Calculated properties

1. Ag2CdSnTe3S (space group Cm): HSE06 with spin-orbit coupling CB-edge spin splitting Δc from HSE06 35 meV, coefficient of the k-linear term in the conduction-band-edge spin splitting calculated with HSE06 1.25 eV Å, Rashba-like share of the spin pattern at the bottom of the conduction band (HSE06 hybrid functional) 97 %, fraction of the CBM spin texture along a single axis (HSE06) 66 %, overall single-axis fraction of the CBM spin texture (HSE06) 64 %, valley splitting energy at the top of the valence band with the HSE06 hybrid functional 0.000 meV